ScGa$_2$CrSe$_6$ (space group Pmn2$_1$); r²SCAN+rVV10; volumetric mass density 4.80 g/cm^3; energy above the convex hull of competing phases 10 meV per atom; E$_{coh}$ 4.07 eV atom⁻¹
La$_2$RuZn$_2$Si$_3$ (space group Amm2); r²SCAN+rVV10; volumetric mass density 6.29 g/cm^3; E$_{coh}$ 4.72 eV atom⁻¹; N(E$_F$) 0.447 per eV per atom
SmSF (space group Cmme); r²SCAN+rVV10; volumetric mass density 4.88 g/cm^3; vs experiment: SmSF (tetragonal PbFCl type, P4/nmm): density 6.49 g/cm³ (X-ray density)
GaAl3O6 (space group P-1); r²SCAN+rVV10; volumetric mass density 4.29 g/cm^3; energy above the convex hull of competing phases 18 meV per atom; E$_{coh}$ 6.18 eV atom⁻¹
Sn$_3$Ge$_5$ (space group Aem2); r2SCAN; volumetric mass density 5.48 g/cm^3; energy above the convex hull of competing phases 33 meV per atom; E$_{coh}$ 3.61 eV atom⁻¹; N(E$_F$) 0.00 per eV per atom
Ba$_5$GeN$_2$ (space group Pnma); r2SCAN; volumetric mass density 5.30 g/cm^3; energy above the convex hull of competing phases 90 meV per atom; E$_{coh}$ 3.51 eV atom⁻¹
Mn3SiSe5 (space group C2/m); r²SCAN+rVV10; volumetric mass density 5.14 g/cm^3; energy above the convex hull of competing phases 52 meV per atom; E$_{coh}$ 3.93 eV atom⁻¹; N(E$_F$) 0.23 per eV per atom
AlB2-type YB$_2$; r2SCAN; volumetric mass density 5.04 g/cm^3; E$_{coh}$ 6.13 eV atom⁻¹; N(E$_F$) 0.285 per eV per atom; vs experiment: density 5.05 g/cm³ (AlB2 type, calculated from lattice parameters)
SrZr$_3$CS$_5$ (space group Pnma); r2SCAN; volumetric mass density 4.25 g/cm^3; energy above the convex hull of competing phases 141 meV per atom; E$_{coh}$ 5.81 eV atom⁻¹
Zr$_4$W$_2$Re$_7$ (space group R$\bar{3}$m); r2SCAN; volumetric mass density 15.07 g/cm^3; energy above the convex hull of competing phases 48 meV per atom; E$_{coh}$ 7.34 eV atom⁻¹; N(E$_F$) 0.65 per eV per atom
SrW$_5$Ge$_3$ (space group Pmm2); r2SCAN; volumetric mass density 12.01 g/cm^3; energy above the convex hull of competing phases 70 meV per atom; E$_{coh}$ 6.04 eV atom⁻¹; N(E$_F$) 0.37 per eV per atom
CsPbBSe$_3$ (space group Pnma), no spin; r²SCAN+rVV10; volumetric mass density 4.92 g/cm^3; E$_{coh}$ 3.73 eV atom⁻¹
RuTa$_2$O$_7$ (space group P2$_1$/c); r²SCAN+rVV10; volumetric mass density 8.41 g/cm^3; energy above the convex hull of competing phases 19 meV per atom; E$_{coh}$ 6.88 eV atom⁻¹
P$_3$O$_7$ (space group Pnma); r²SCAN+rVV10; volumetric mass density 2.93 g/cm^3; energy above the convex hull of competing phases 7 meV per atom; E$_{coh}$ 5.17 eV atom⁻¹
CaCu$_2$O$_3$ (space group C2/c); r2SCAN; volumetric mass density 5.18 g/cm^3; E$_{coh}$ 4.61 eV atom⁻¹
SrLa2ZnO5 (space group Pnma); r2SCAN; volumetric mass density 6.30 g/cm^3; energy above the convex hull of competing phases 131 meV per atom; E$_{coh}$ 5.76 eV atom⁻¹
V$_3$W$_5$Cu$_2$ (space group P$\bar{3}$); r2SCAN; volumetric mass density 13.89 g/cm^3; energy above the convex hull of competing phases 37 meV per atom; E$_{coh}$ 6.20 eV atom⁻¹; N(E$_F$) 0.50 per eV per atom
KMn2AsTe (space group I4mm); r²SCAN+rVV10; volumetric mass density 4.52 g/cm^3; energy above the convex hull of competing phases -4 meV per atom; E$_{coh}$ 3.43 eV atom⁻¹
Cr$_2$Ge$_3$O$_{10}$ (space group Cm); r²SCAN+U+rVV10; volumetric mass density 5.72 g/cm^3; energy above the convex hull of competing phases 24 meV per atom
ScVMoO$_7$ (space group P2$_1$/c); r²SCAN+rVV10; volumetric mass density 3.38 g/cm^3; energy above the convex hull of competing phases 39 meV per atom; E$_{coh}$ 6.22 eV atom⁻¹
Ti$_2$Nb$_3$Te$_4$ (space group C2/m); r2SCAN; volumetric mass density 7.45 g/cm^3; energy above the convex hull of competing phases 6 meV per atom; E$_{coh}$ 4.82 eV atom⁻¹; N(E$_F$) 0.49 per eV per atom
NiPdCu$_2$ (space group P4/mmm); PBEsol; volumetric mass density 10.16 g/cm^3; energy above the convex hull of competing phases 69 meV per atom; N(E$_F$) 0.80 per eV per atom
Nb2FeC (space group P63/mmc); r2SCAN; volumetric mass density 7.55 g/cm^3; energy above the convex hull of competing phases 250 meV per atom; E$_{coh}$ 6.48 eV atom⁻¹; N(E$_F$) 0.55 per eV per atom
CaLaO2 (space group P4/nmm); r2SCAN; volumetric mass density 5.60 g/cm^3; energy above the convex hull of competing phases 40 meV per atom; E$_{coh}$ 6.03 eV atom⁻¹; N(E$_F$) 0.23 per eV per atom
LaMgNiN$_3$ (space group I4mm); r2SCAN; volumetric mass density 4.07 g/cm^3; energy above the convex hull of competing phases 138 meV per atom; E$_{coh}$ 4.75 eV atom⁻¹; N(E$_F$) 0.29 per eV per atom
Ca$_6$Mg$_3$Al (space group P2$_1$/m); r2SCAN; volumetric mass density 1.77 g/cm^3; energy above the convex hull of competing phases 51 meV per atom; E$_{coh}$ 2.20 eV atom⁻¹; N(E$_F$) 0.71 per eV per atom
Tl$_2$Ca$_2$O$_5$ (space group Cmc2$_1$); r2SCAN; volumetric mass density 7.43 g/cm^3; energy above the convex hull of competing phases -3 meV per atom; E$_{coh}$ 4.39 eV atom⁻¹
MnAlSi$_2$ (space group P2$_1$/m); r2SCAN; volumetric mass density 3.71 g/cm^3; energy above the convex hull of competing phases 59 meV per atom; E$_{coh}$ 4.22 eV atom⁻¹; N(E$_F$) 0.24 per eV per atom
HoCCl$_6$ (space group P6$_3$/m); r²SCAN+rVV10; volumetric mass density 2.57 g/cm^3; energy above the convex hull of competing phases 236 meV per atom
Ag$_2$InAs (space group Pmm2); r²SCAN+rVV10; volumetric mass density 7.48 g/cm^3; energy above the convex hull of competing phases 28 meV per atom; E$_{coh}$ 3.16 eV atom⁻¹; N(E$_F$) 0.16 per eV per atom
AlHf3N5 (space group Cmcm); r2SCAN; volumetric mass density 10.51 g/cm^3; energy above the convex hull of competing phases 99 meV per atom; E$_{coh}$ 6.90 eV atom⁻¹
YAg$_3$PdO$_4$ (space group Pnma); r²SCAN+rVV10; volumetric mass density 7.35 g/cm^3; energy above the convex hull of competing phases 98 meV per atom; E$_{coh}$ 4.58 eV atom⁻¹